Computed values

Task: estimate the BEEF-vdW result for WTiC2 (P31m).
Answer: electronic density of states near the Fermi level (within about 0.4 eV) 0.459 states/eV per atom

Task: estimate the r2SCAN+SOC result for a neutral missing Pd atom (VPd) in PdPtSc$_2$ (P4/mmm, No. 123) (32-atom cell).
Answer: electronic density of states near the Fermi level (within about 0.4 eV) 0.609 states/eV per atom

Task: estimate the HSEsol result for MnVB6 (Cm).
Answer: electronic density of states near the Fermi level (within about 0.4 eV) 0.139 states/eV per atom, spin polarization P close to the Fermi level 32.16 %, largest local spin magnetic moment μ$_{spin}$ 2.262 μB and energy relative to the composition-weighted average of VB$_3$ and MnB$_3$ in their C2/m forms 25.03 meV/atom

Q: What does LAK give for Al$_3$Pd$_2$Ba (Cmcm, No. 63)?
A: The electronic density of states near the Fermi level (within about 0.4 eV) is 0.417 states/eV per atom.

Q: What does HSE06 hybrid DFT give for a neutral missing Al atom (VAl) (next to 6 Al, 3 Cu and 3 Nb) in Al$_8$Cu$_2$MoNb (P312, No. 149) (36-atom cell)?
A: The electronic density of states near the Fermi level (within about 0.4 eV) is 0.359 states/eV per atom.

Task: estimate the r2SCAN+SOC result for Zn substituting for Al (6-fold site) in Sr2CaAg2Al7 (C2/m) (1 in 21).
Answer: electronic density of states near the Fermi level (within about 0.4 eV) 0.384 states/eV per atom

Q: What does r2SCAN meta-GGA give for Sn$_2$FeBa$_3$O$_9$ (P-3m1, No. 164)?
A: The electronic density of states near the Fermi level (within about 0.4 eV) is 0.103 states/eV per atom, the spin polarization P close to the Fermi level is 92.11 % and the largest local spin magnetic moment μ$_{spin}$ is 3.461 μB.

Task: estimate the HSE06 hybrid DFT result for La$_2$Mg$_3$Ba (P4/mmm, No. 123).
Answer: electronic density of states near the Fermi level (within about 0.4 eV) 0.831 states/eV per atom